We ran r²SCAN + T-matrix and Boltzmann transport on a Ca substitutional on C in 3C-SiC (1E20 defects/cm3, defect charge +3 e, 1 unpaired e⁻, Ca relaxed away from the ideal site, free-carrier scattering not included) (remark: this method missed its lab check on dopants that give free carriers; the defect's scattering is probably a little low; leaves out scattering by the defect's spin or reorientation; may not be converged in the phonon mesh) and found that its lattice thermal conductivity κL at room temperature including only the force-constant perturbation of the defect is 193 W m-1 K-1.